* bilayer with PtS2 on top of HfSSe: r2SCAN+rVV10 interlayer binding energy 14.34 meV Å⁻², interlayer distance 3.416 Å, interfacial dipole 0.007 eV
* PtTeS on PtSeTe: r2SCAN+rVV10 (remark: unreliable, as it has next to no gap) interlayer binding energy 16.35 meV Å⁻², interlayer distance 3.387 Å, interfacial dipole 0.568 eV
* PtSTe on Mo0.5W0.5Se2: r2SCAN+rVV10 interlayer binding energy 15.99 meV Å⁻², interlayer distance 3.694 Å, interfacial dipole -0.077 eV
* bilayer with Mo0.5W0.5Se2 on top of GaS: r2SCAN+rVV10 interlayer binding energy 14.80 meV Å⁻², interlayer distance 3.526 Å, interfacial dipole 0.028 eV